Simulation summary

PBEsol on rescaled r2SCAN geometries run on Os (space group P63/mmc), free-standing 1.5 nm diameter [0001] nanowire, 54 atoms per repeat (remark: this method missed its lab check on elements' work functions) finished: work function = 5.08 eV
r²SCAN run on molybdenum (space group Im3̄m), unsupported nanowire of diameter 1.69 nm with its axis along [100], made, periodic cell containing 45 atoms (remark: this method missed its lab check on elements' work functions) finished: work function = 4.06 eV
r2SCAN+rVV10 run on one Co atom on free-standing graphene with a 21.8° tilt boundary of pentagons and heptagons, where it lands, in a periodic sheet of 96 atoms finished: vacuum level on the atom's side minus Fermi level = 4.16 eV
r²SCAN run on scandium trialuminide (space group Pm3̄m), self-supporting film (orientation (100), thickness 1.02 nm), thickness 5 atomic layers, two Al-terminated surfaces, plus an ordered top-side H adlayer, areal density 6 at./nm² (remark: this method missed its lab check on elements' work functions) finished: average work function of the top and bottom surfaces = 4.23 eV
rev-vdW-DF2 run on AlCl on Co(0001), cell cross-section 0.85 nm^2 (remark: at best metastable in rev-vdW-DF2; a forced packing, past saturation) finished: electron work function at a surface coverage of 12.9 nm⁻² = 5.40 eV
rev-vdW-DF2 run on NH adsorbed on Si-terminated tetragonal MoSi₂(112), cell cross-section 1.24 nm^2 (remark: the surface itself rearranges) finished: electron work function at a surface coverage of 16.9 nm⁻² = 4.18 eV, mean atoms-in-molecules (Bader) net charge per adsorbate at 16.9 per square nanometre = -1.44 e
RPBE//r2SCAN+rVV10 run on initially bare Al(110), after adsorbing 2.2 F per nm², 0.90 nm² cell (remark: r2SCAN+rVV10 missed its lab check on level shifts) finished: work function Φ = 5.01 eV, Φ(modified) − Φ(unmodified) = 0.98 eV
r²SCAN run on niobium monophosphide (space group I4₁md), unsupported nanowire of diameter 1.25 nm with its axis along [110], made, 36 atoms per unit cell, composition Nb₁₈P₁₈ (remark: this method missed its lab check on elements' work functions; partly reconstructed from the ideal cut; magnetic here, unlike the bulk, perhaps spuriously) finished: work function = 4.15 eV
rev-vdW-DF2 run on adsorbed N(CH₃)₂ on Si-terminated PtSi(011), with lattice axes ordered b < a < c, cell cross-section 1.58 nm^2 finished: electron work function at a surface coverage of 0.6 nm⁻² = 4.68 eV, mean atoms-in-molecules (Bader) net charge per adsorbate at 0.6 per square nanometre = -0.68 e, electron work function at a surface coverage of 1.9 nm⁻² = 4.14 eV, mean atoms-in-molecules (Bader) net charge per adsorbate at 1.9 per square nanometre = -0.70 e, electron work function at a surface coverage of 2.5 nm⁻² = 3.96 eV, mean atoms-in-molecules (Bader) net charge per adsorbate at 2.5 per square nanometre = -0.71 e
rev-vdW-DF2 run on an adlayer of atomic I on Al-terminated Al3Ta(110), 1.4 nm² cell (remark: at best metastable in rev-vdW-DF2; may be far too high, as forms that rebuild the surface were set aside) finished: electron work function at a surface coverage of 7.9 nm⁻² = 5.09 eV, mean atoms-in-molecules (Bader) net charge per adsorbate at 7.9 per square nanometre = -0.61 e
PBEsol on rescaled r2SCAN geometries run on elemental tantalum (space group Im3̄m), self-supporting film (orientation (111), thickness 1.15 nm), 12 monolayers (remark: this method missed its lab check on elements' work functions) finished: work function = 3.99 eV
r2SCAN+rVV10 run on pseudomorphic Cu overlayer on Ni(100), 2-monolayer film finished: work function Φ = 4.68 eV, minimum first-layer–substrate Ni distance = 2.51 Å, Bader charge q per atom, first atomic layer = 0.03 e, abs(ms) per atom in the topmost layer, Hirshfeld partitioning = 0.00 μ_B, Ed − EF of the surface layer = -2.54 eV